Computed values

formula & space group & case & functional & remark & result \\
\hline
calcium cyanamide & C2/m, No. 12 & neutral Ca vacancy, 32-atom simulation cell, -0.5% equibiaxial strain parallel to (0001) & WC & doubtful: the moment doesn't fit the electron count, so bands are partly filled on this k-mesh & net spin moment of the cell 1.5 μB; largest spin moment on one atom 0.139 μB \\
Mg$_4$AgAu$_3$ & Im$\bar{3}$m, No. 229 & - & PBE+D4 & - & volume 17.7 Å³/atom \\
WMoTe$_4$ & - & nanosheet & GGA-PBE & - & ionization energy 4.78 eV \\
(1 1 0)-oriented fct CoPt surface & - & 5.6-Å-thick slab & GGA-PBE & - & work function 5.12 eV \\